{"compound": "LuNbP2I2", "space_group": "Pm", "system": "(100) in-plane biaxial strain of +1.5%", "method": "PBE+D3(BJ)", "average volume per atom [Å^3/atom]": 27.0}